Simulation summary

Crystal & Symmetry & System & Functional & Result & expt. \\
\hline
Ba3GaN3 & P63/m & - & r2SCAN & volume 22.9 Å3/atom & - \\
Zn2SeS & P-4m2 & - & r2SCAN & net spin moment 0.00 μ_B/atom & - \\
La$_2$N & #166 & - & optB86b-vdW & formation enthalpy -0.97 eV per atom & - \\
TaCo$_2$Se$_2$ & #62 & - & r2SCAN+rVV10 & exfoliation energy without dispersion correction 4.8 meV Å⁻² & - \\
Ge$_4$Te$_3$Se & #160 & - & a fit to the RPA's screening (on r2SCAN's bands) & inverse screening length 1.20 Å⁻¹ & - \\
Ca$_3$Ge$_4$ & #176 & - & r2SCAN & G 36 GPa; Young modulus 88 GPa & - \\
L21 GaPd$_2$Sc & - & (110) face & RPBE & RPBE-calculated carbon adsorption energy ΔE_C* 2.473 eV; energy of adsorption of CH$_3$ (GGA-RPBE) 0.94 eV; RPBE adsorption energy difference ΔE_C − ΔE_CH$_3$ 1.53 eV & - \\
Ba3Mo2O8 & C2/c & - & r2SCAN & formation enthalpy -2.67 eV per atom & - \\
Al$_4$ZnNi$_2$La & #71 & - & r2SCAN & net spin moment 0.00 μ_B/atom & - \\
Os$_2$Bi$_2$O$_7$ pyrochlore & - & - & PBEsol & net spin moment 0.00 μ_B/atom & - \\
K2Mn3F8 & Cmmm & - & r2SCAN+U & formation enthalpy -3.00 eV per atom & - \\
Ga$_7$LuLa$_{24}$O$_{48}$ & #8 & - & r2SCANh & mass density 6.24 g/cc; decomposition energy ΔE$_d$ (compound minus competing phases) 12 meV atom⁻¹ & - \\
Hf44TiB90 & Cmmm & - & r2SCAN & mass density 11.08 g/cc; decomposition energy ΔE$_d$ (compound minus competing phases) 2 meV atom⁻¹; E$_{coh}$ per atom 7.30 eV per atom; total DOS at the Fermi energy 0.08 per eV per atom & - \\
In$_5$CuSe$_4$S$_4$ & #216 & - & HSE06 & computed E$_{gap}$ 0.22 eV & In5CuSe4S4 (phase not stated): band gap 1.3 eV (film, spray pyrolysis) \\
Al$_6$Ga$_2$Fe & #189 & - & r2SCAN & volume 15.4 Å3/atom & - \\
Zr$_8$Cr$_8$BiAg$_7$S$_{32}$ & #42 & - & r2SCAN & formation enthalpy -1.15 eV per atom & - \\